formula; symmetry; case; functional; remark; result
AlH(CH₃)₂(ads) → AlH(CH₃)(ads) + CH₃(ads) on Ni₂Al₃(101̄1) with Al termination; -; -; optB88-vdW//rev-vdW-DF2; this method puts whole depositions too far uphill; reaction energy (each species adsorbed separately) -0.41 eV
bixbyite indium oxide; Ia3̄, No. 206; nearest-neighbor Hf_In–v_In pair, charge -1, spin 1/2, on the In site with 6 O at a mean 2.18 Å and the In site with 6 O at a mean 2.19 Å, about C1 symmetry, nucleus: O with 3 In at 2.16 to 2.30 Å, with the most spin; r2SCAN on HSE06 geometries; this charge is never the stable one; "quadrupole coupling eQVzz/h of ¹⁷O -12.3 MHz; net spin on the atom (in its Voronoi cell) 0.788 electrons"